gaseous RhOF (name: fluorooxorhodium) was studied in binary-encounter-Bethe (BEB) theory on G0W0 levels//ωB97X-D3(BJ) (remark: not checked against measurements), where its maximum total electron-impact ionization cross section equals 8.47 Å² and its electron ionization (EI) cross-section peak energy equals 95 eV. gaseous XeF3 (name: xenon trifluoride) was studied in binary-encounter-Bethe (BEB) theory on Hartree-Fock orbitals with an ωB97M-V threshold (remark: this method missed its lab check; its ionization threshold is unsure), where its maximum total electron-impact ionization cross section equals 6.78 Å². Within binary-encounter-Bethe (BEB) theory on G0W0 levels//ωB97X-D3(BJ), gaseous Sb(SiH3) (name: (silyl)antimony) (remark: this method missed its lab check) is found to have a maximum total electron-impact ionization cross section of 10.3 Å². Within binary-encounter-Bethe (BEB) theory on G0W0 levels//ωB97X-D3(BJ), gaseous AlCl(OMe) (name: chloro(methoxo)aluminium) (remark: this method missed its lab check) is found to have a maximum total electron-impact ionization cross section of 11.2 Å². gaseous ZnMe(iBu) (name: isobutyl(methyl)zinc) was studied in binary-encounter-Bethe (BEB) theory on G0W0 levels//ωB97X-D3(BJ) (remark: this method missed its lab check), where its maximum total electron-impact ionization cross section equals 18.2 Å². Within binary-encounter-Bethe (BEB) theory on G0W0 levels//ωB97X-D3(BJ), gaseous ScCl3(SMe2) (name: trichloro(dimethyl sulfide)scandium) (remark: not checked against measurements) is found to have a maximum total electron-impact ionization cross section of 23.6 Å² and an electron ionization (EI) cross-section peak energy of 69 eV. gaseous AsCl2(SH) (name: dichloro(sulfanyl)arsine) was studied in binary-encounter-Bethe (BEB) theory on Hartree-Fock orbitals with an ωB97M-V threshold (remark: this method missed its lab check), where its maximum total electron-impact ionization cross section equals 13.4 Å². gaseous CH2FCl (name: chlorofluoromethane) was studied in binary-encounter-Bethe (BEB) theory on G0W0 levels//ωB97X-D3(BJ) (remark: this method missed its lab check), where its maximum total electron-impact ionization cross section equals 6.91 Å². gaseous Mg(OH)(Me-amd) (name: (N,N'-dimethylacetamidinato)(hydroxo)magnesium) was studied in binary-encounter-Bethe (BEB) theory on Hartree-Fock orbitals with an ωB97M-V threshold (remark: this method missed its lab check), where its maximum total electron-impact ionization cross section equals 18.0 Å². Within binary-encounter-Bethe (BEB) theory on G0W0 levels//ωB97X-D3(BJ), gaseous ZrHF (name: fluorohydridozirconium) (remark: not checked against measurements) is found to have a maximum total electron-impact ionization cross section of 7.46 Å² and an electron ionization (EI) cross-section peak energy of 68 eV. gaseous SnF4(C2H4) (name: (ethylene)tetrafluorotin) was studied in binary-encounter-Bethe (BEB) theory on G0W0 levels//ωB97X-D3(BJ) (remark: this method missed its lab check), where its maximum total electron-impact ionization cross section equals 12.5 Å². gaseous MoO2(Me-amd)2 (name: bis(N,N'-dimethylacetamidinato)dioxomolybdenum) was studied in binary-encounter-Bethe (BEB) theory on G0W0 levels//ωB97X-D3(BJ) (remark: not checked against measurements), where its maximum total electron-impact ionization cross section equals 40.0 Å² and its electron ionization (EI) cross-section peak energy equals 77 eV. gaseous TaClBr (name: bromochlorotantalum) was studied in binary-encounter-Bethe (BEB) theory on G0W0 levels//ωB97X-D3(BJ) (remark: not checked against measurements; a ground state's spin is unsure), where its maximum total electron-impact ionization cross section equals 13.4 Å² and its electron ionization (EI) cross-section peak energy equals 62 eV. gaseous SiMe(NEt2) (name: (diethylamido)(methyl)silicon) was studied in binary-encounter-Bethe (BEB) theory on G0W0 levels//ωB97X-D3(BJ) (remark: this method missed its lab check), where its maximum total electron-impact ionization cross section equals 21.3 Å². Within binary-encounter-Bethe (BEB) theory on Hartree-Fock orbitals with an ωB97M-V threshold, gaseous Mg(OH) (name: hydroxomagnesium) (remark: this method missed its lab check) is found to have a maximum total electron-impact ionization cross section of 5.05 Å². Within binary-encounter-Bethe (BEB) theory on Hartree-Fock orbitals with an ωB97M-V threshold, gaseous Sn(OH) (name: hydroxotin) (remark: this method missed its lab check) is found to have a maximum total electron-impact ionization cross section of 6.27 Å².